gas-phase reaction CH2CHNH2 → CH2CHNH + H | optB88-vdW//PBE0-D3(BJ) | heat of reaction, ΔH, at 298 K: 362.0 kJ/mol
SiO2(101) surface (α-cristobalite) bearing 4.9 OH/nm² as single silanols, reaction O-Co(C5H5)* + H2O → O-Co(OH)* + CpH (co-reactant's ligand exchange; following O-H* + CoCp2 → O-Co(C5H5)* + CpH; the grafted Co is bonded to one O and one OH of the surface), A = 1.63 nm² per surface cell | rev-vdW-DF2//r2SCAN+rVV10 (remark: not checked against measurements; its electronic state is in doubt; the reference surface isn't in its lowest form; the reference surface relaxed to a lower form) | adsorption energy prior to reaction, negative for binding: -1.30 eV
tetragonal (P42/nmc) Hf0.5Zr0.5O2 with Ti on 6.25% of the cation sites, clamped to the polar phase's (111) plane at -2% biaxial strain, in its own lowest orientation, one quasi-random Hf15Zr15Ti2O64 cell | r2SCAN (remark: the same calculation in r2SCAN+rVV10 missed its lab check; the tetragonal cell is distorted, and is tetragonal only on average) | total energy relative to the ferroelectric orthorhombic (Pca2_1) film: -2.0 meV per formula unit
gaseous CrOF2, name: difluorooxochromium | PBE0-D3(BJ)//ωB97X-D3(BJ) (remark: not checked against measurements) | vertical IP: 11.73 eV | IP_ad: 11.29 eV | electron affinity at the fixed neutral geometry: 1.86 eV | AEA: 2.35 eV